DFT results

Formula & Symmetry & System & Functional & Total spin magnetic moment of the cell [Bohr magnetons] & Largest atomic spin magnetic moment [Bohr magnetons] \\
\hline
hafnium germanate & I4$_{1}$/a, #88 & Co atom occupying a Ge lattice site, 1 in 8 & DFT-PBEsol & 5 & 2.977 \\
cubic perovskite strontium metasilicate & - & Ir atom occupying a Si lattice site, 12.5% Ir & DFT (LDA) & 0.998 & 0.493 \\